DFT results

W substituted on the Sc site at the Al3Sc (L1₂) Σ3 (112)[1-10] symmetric tilt boundary, 0.61 solutes per nm² of boundary by RPBE (remark: not checked against measurements) → most-stable-site segregation energy, bulk Al3Sc same-site reference, negative when bound -1.13 eV